First-principles data

Within RPBE on rescaled rev-vdW-DF2 geometries, a substitutional aluminum impurity on a host site 4.5 Å below the stepped (211) face of rhodium (remark: the same calculation in rev-vdW-DF2 missed its lab check on pure metals) is found to have a substitution energy (Al taken from solid Al, Rh returned to solid Rh) of -1.68 eV.
Within BEEF-vdW on rescaled rev-vdW-DF2 geometries, Pd_Ti in TiSi₂(111) (C54 phase, Si-terminated, site depth 1.0 Å) (cell edges a₀ < b₀ < c₀) (remark: the same calculation in rev-vdW-DF2 missed its lab check on pure metals; the clean surface is partly reconstructed) is found to have a substitution energy (Pd taken from solid Pd, Ti returned to solid Ti) of 0.63 eV and a segregation energy (from the like site 4.7 Å deep, negative if this site is favored) of -1.07 eV.